Simulation summary

## amorphous oxide of Ga and Zn in the atomic ratio 2:1, O atom (bonded to 2 Ga and 2 Zn; 2.77 Å from the defect) at interstitial H (charge +1; as a hydroxyl; nearest metals Zn at 2.3 Å, Ga at 2.4 Å, Ga at 2.9 Å, Zn at 3.0 Å and Ga at 3.1 Å)
LAK on r²SCAN geometries results
remark: such values missed their lab check; a learned potential made the glass; includes a lasting rearrangement of the glass
nuclear quadrupole coupling constant C_Q of ¹⁷O: 2.23 MHz

## amorphous In-Ga-Zn oxide (In:Ga:Zn = 3:2:1), O atom (bonded to 1 In, 1 Ga and 1 Zn; 3.51 Å from the defect) at an O vacancy (charge +2; the missing O was bonded to 1 In and 2 Ga; nearest metals Ga at 1.9 Å, Ga at 2.1 Å, In at 2.1 Å, In at 3.3 Å and Ga at 3.5 Å)
r²SCAN results
remark: such values missed their lab check; a learned potential made the glass; includes a lasting rearrangement of the glass
nuclear quadrupole coupling constant C_Q of ¹⁷O: 3.38 MHz
quadrupole asymmetry parameter η: 0.64

## amorphous In-Ga oxide (In:Ga = 3:1), O atom (bonded to 2 In and 1 Ga; 3.73 Å from the defect) at an O vacancy (charge 0; the missing O was bonded to 4 In; nearest metals In at 1.8 Å, In at 2.0 Å, In at 2.4 Å, In at 2.6 Å and In at 3.3 Å)
HSE06 on r²SCAN geometries results
remark: such values missed their lab check; a learned potential made the glass; it may ionize in a larger cell
nuclear quadrupole coupling constant C_Q of ¹⁷O: 5.48 MHz

## amorphous oxide of Ga and Zn in the atomic ratio 1:2, O atom (bonded to 2 Ga and 1 Zn; 2.56 Å from the defect) at interstitial H (charge -1; as H on metal; nearest metals Zn at 1.6 Å, Ga at 2.9 Å, Zn at 3.0 Å, Zn at 3.2 Å and Ga at 3.4 Å)
LAK on r²SCAN geometries results
remark: such values missed their lab check; a learned potential made the glass; usually not the lowest form at this charge
nuclear quadrupole coupling constant C_Q of ¹⁷O: 5.36 MHz

## amorphous mixed oxide of indium, gallium and zinc in the atomic proportions 1:3:6, O atom (bonded to 3 Zn; 3.45 Å from the defect) at an O vacancy holding two H (charge +2; as one H on metal and a hydroxyl; the missing O was bonded to 2 Ga and 1 Zn; nearest metals Ga at 1.8 Å, Ga at 1.9 Å, Zn at 2.6 Å, Zn at 3.2 Å and Ga at 3.4 Å)
HSE06 on r²SCAN geometries results
remark: such values missed their lab check; a learned potential made the glass
nuclear quadrupole coupling constant C_Q of ¹⁷O: 3.96 MHz

## amorphous oxide of Ga and Zn in the atomic ratio 5:1, O atom (bonded to 2 Ga and 1 Zn; 3.11 Å from the defect) at interstitial H (charge +1; as a hydroxyl; nearest metals Ga at 2.4 Å, Zn at 2.6 Å, Ga at 2.6 Å, Zn at 3.1 Å and Ga at 3.1 Å)
r²SCAN results
remark: such values missed their lab check; a learned potential made the glass; includes a lasting rearrangement of the glass
nuclear quadrupole coupling constant C_Q of ¹⁷O: 6.02 MHz
quadrupole asymmetry parameter η: 0.57

## amorphous mixed oxide of indium, gallium and zinc in the atomic proportions 2:3:1, O atom (bonded to 2 In, 1 Ga and 1 Zn; 3.52 Å from the defect) at an O vacancy holding two H (charge 0; as two H on metals; the missing O was bonded to 1 In and 2 Ga; nearest metals Ga at 1.8 Å, In at 2.2 Å, Ga at 2.4 Å, Ga at 3.4 Å and Ga at 3.8 Å)
HSE06 on r²SCAN geometries results
remark: such values missed their lab check; a learned potential made the glass
nuclear quadrupole coupling constant C_Q of ¹⁷O: -2.67 MHz

## amorphous In-Ga-Zn oxide (In:Ga:Zn = 2:1:3), O atom (bonded to 1 In and 3 Zn; to 1 In and 2 Zn without the defect; 2.96 Å from the defect) at interstitial H (charge -1; as a hydroxyl; nearest metals Zn at 2.3 Å, Zn at 2.3 Å, Zn at 2.5 Å, Zn at 2.6 Å and Zn at 2.8 Å)
LAK on r²SCAN geometries results
remark: such values missed their lab check; a learned potential made the glass; metals trap two of the electrons, and in HSE06 such forms are almost never as stable as charge +1; includes a lasting rearrangement of the glass
nuclear quadrupole coupling constant C_Q of ¹⁷O: 2.25 MHz

## Ga2O3 in the amorphous phase, O atom (bonded to 3 Ga at 1.86 to 1.98 Å), defect-free, melt-quenched sample 6
HSE06 on r²SCAN geometries results
remark: such values missed their lab check; a learned potential made the glass
nuclear quadrupole coupling constant C_Q of ¹⁷O: 6.03 MHz

## amorphous In-Ga oxide (In:Ga = 1:5), O atom (bonded to 3 Ga at 1.80 to 2.10 Å), defect-free, quenched sample 4
HSE06 on r²SCAN geometries results
remark: such values missed their lab check; a learned potential made the glass; the sign means little, as η is near 1
nuclear quadrupole coupling constant C_Q of ¹⁷O: 4.99 MHz

## amorphous mixed oxide of indium, gallium and zinc in the atomic proportions 2:1:1, O atom (bonded to 1 In, 2 Ga and 1 Zn; 3.15 Å from the defect) at interstitial H (charge -1; as H on metal; nearest metals In at 1.8 Å, In at 2.1 Å, In at 2.8 Å, Ga at 3.1 Å and In at 3.2 Å)
LAK on r²SCAN geometries results
remark: such values missed their lab check; a learned potential made the glass; usually not the lowest form at this charge
nuclear quadrupole coupling constant C_Q of ¹⁷O: 2.70 MHz

## amorphous mixed oxide of indium, gallium and zinc in the atomic proportions 10:1:1, O atom (bonded to 3 In and 1 Ga at 1.89 to 2.51 Å), defect-free, melt-quenched sample 5
r²SCAN results
remark: such values missed their lab check; a learned potential made the glass
nuclear quadrupole coupling constant C_Q of ¹⁷O: -1.38 MHz
quadrupole asymmetry parameter η: 0.53

## amorphous oxide of In and Ga in the atomic ratio 1:2, O atom (neighbours Ga at 1.87 Å (which has 5 O), Ga at 2.10 Å (5 O), In at 2.14 Å (6 O), In at 2.26 Å (5 O); 2.49 Å from the defect) at an O vacancy with one H 2.3 Å away (charge -1; as H on metal; the missing O was bonded to 1 In and 3 Ga; the metals nearest to the vacant site are Ga at 1.6 Å, Ga at 1.7 Å, Ga at 2.3 Å, In at 2.7 Å and Ga at 3.3 Å)
r²SCAN results
remark: such values missed their lab check; a learned potential made the glass; metals trap two of the electrons, and in HSE06 such forms are almost never as stable as charge +1
nuclear quadrupole coupling constant C_Q of ¹⁷O: -2.53 MHz
quadrupole asymmetry parameter η: 0.14

## amorphous oxide of In and Zn in the atomic ratio 1:2, O atom (bonded to 2 In and 2 Zn at 1.90 to 2.43 Å), defect-free, melt-quenched sample 3
HSE06 on r²SCAN geometries results
remark: such values missed their lab check; a learned potential made the glass
nuclear quadrupole coupling constant C_Q of ¹⁷O: -1.57 MHz

## amorphous In-Ga-Zn oxide (In:Ga:Zn = 1:1:2), O atom (bonded to 2 In and 2 Zn at 1.90 to 2.20 Å), defect-free, quenched sample 7
r²SCAN results
remark: such values missed their lab check; a learned potential made the glass
nuclear quadrupole coupling constant C_Q of ¹⁷O: -1.83 MHz
quadrupole asymmetry parameter η: 0.56

## amorphous oxide of In and Ga in the atomic ratio 1:1, O atom (bonded to 1 In and 2 Ga; to 1 In and 3 Ga without the defect; 2.60 Å from the defect) at an O vacancy (charge +2; the missing O was bonded to 2 In and 2 Ga; nearest metals Ga at 2.0 Å, Ga at 2.1 Å, In at 2.4 Å, In at 2.5 Å and Ga at 3.2 Å)
HSE06 on r²SCAN geometries results
remark: such values missed their lab check; a learned potential made the glass
nuclear quadrupole coupling constant C_Q of ¹⁷O: 5.08 MHz

## amorphous mixed oxide of indium, gallium and zinc in the atomic proportions 2:1:2, O atom (bonded to 3 In and 1 Zn; 2.49 Å from the defect) at an O vacancy (charge +2; the missing O was bonded to 3 In; nearest metals In at 2.3 Å, In at 2.4 Å, In at 2.5 Å, Zn at 3.2 Å and In at 3.4 Å)
r²SCAN results
remark: such values missed their lab check; a learned potential made the glass; includes a lasting rearrangement of the glass
nuclear quadrupole coupling constant C_Q of ¹⁷O: 2.26 MHz
quadrupole asymmetry parameter η: 0.30

## amorphous mixed oxide of indium, gallium and zinc in the atomic proportions 1:2:1, O atom (bonded to 2 Ga and 1 Zn; to 2 Ga and 2 Zn without the defect; 2.85 Å from the defect) at interstitial H (charge -1; as a hydroxyl; nearest metals Zn at 2.3 Å, Zn at 2.4 Å, Ga at 2.6 Å, Zn at 2.8 Å and Ga at 3.1 Å)
HSE06 on r²SCAN geometries results
remark: such values missed their lab check; a learned potential made the glass; metals trap two of the electrons, and in HSE06 such forms are almost never as stable as charge +1
nuclear quadrupole coupling constant C_Q of ¹⁷O: 5.47 MHz

## amorphous oxide of In and Zn in the atomic ratio 5:1, O atom (bonded to 3 In and 1 Zn at 1.92 to 2.22 Å), defect-free, melt-quenched sample 4
HSE06 on r²SCAN geometries results
remark: such values missed their lab check; a learned potential made the glass
nuclear quadrupole coupling constant C_Q of ¹⁷O: -2.18 MHz

## amorphous oxide of In and Zn in the atomic ratio 1:1, O atom (bonded to 3 In and 1 Zn; 2.80 Å from the defect) at interstitial H (charge +1; as a hydroxyl; nearest metals Zn at 2.3 Å, Zn at 2.3 Å, Zn at 2.6 Å, In at 2.6 Å and In at 2.8 Å)
LAK on r²SCAN geometries results
remark: such values missed their lab check; a learned potential made the glass
nuclear quadrupole coupling constant C_Q of ¹⁷O: -3.22 MHz

## In2O3 in the amorphous phase, O atom (bonded to 4 In; 3.43 Å from the defect) at an O vacancy holding one H (charge +1; as H on metal; the missing O was bonded to 4 In; nearest metals In at 2.1 Å, In at 2.1 Å, In at 2.4 Å, In at 2.5 Å and In at 3.5 Å)
LAK on r²SCAN geometries results
remark: such values missed their lab check; a learned potential made the glass
nuclear quadrupole coupling constant C_Q of ¹⁷O: 1.15 MHz

## non-crystalline InGaZnO4 formed by cooling at 3 kelvin per picosecond, O atom (bonded to 1 In, 1 Ga and 1 Zn; 3.67 Å from the defect) at an O vacancy with one H 2.3 Å away (charge -1; as H on metal; the missing O was bonded to 2 In and 1 Ga; the metals nearest to the vacant site are Ga at 1.4 Å, In at 1.8 Å, In at 2.2 Å, Ga at 3.3 Å and Zn at 3.5 Å)
r²SCAN results
remark: such values missed their lab check; a learned potential made the glass; metals trap two of the electrons, and in HSE06 such forms are almost never as stable as charge +1
nuclear quadrupole coupling constant C_Q of ¹⁷O: 5.66 MHz
quadrupole asymmetry parameter η: 0.52

## amorphous mixed oxide of indium, gallium and zinc in the atomic proportions 5:1:6, O atom (bonded to 3 In and 1 Zn; 2.66 Å from the defect) at an O vacancy with one H 3.2 Å away (charge -1; as H on metal; the missing O was bonded to 1 In, 1 Ga and 1 Zn; the metals nearest to the vacant site are In at 1.7 Å, In at 2.0 Å, In at 2.3 Å, Zn at 2.3 Å and Zn at 3.7 Å)
HSE06 on r²SCAN geometries results
remark: such values missed their lab check; a learned potential made the glass; the structure isn't a minimum in HSE06; metals trap two of the electrons, and in HSE06 such forms are almost never as stable as charge +1
nuclear quadrupole coupling constant C_Q of ¹⁷O: 2.81 MHz

## amorphous mixed oxide of indium, gallium and zinc in the atomic proportions 1:4:1, O atom (bonded to 1 In and 2 Ga; 3.29 Å from the defect) at an O vacancy (charge 0; the missing O was bonded to 1 Ga and 2 Zn; nearest metals Zn at 1.5 Å, Ga at 1.7 Å, Zn at 1.9 Å, Ga at 3.2 Å and In at 3.6 Å)
HSE06 on r²SCAN geometries results
remark: such values missed their lab check; a learned potential made the glass; includes a lasting rearrangement of the glass
nuclear quadrupole coupling constant C_Q of ¹⁷O: 6.26 MHz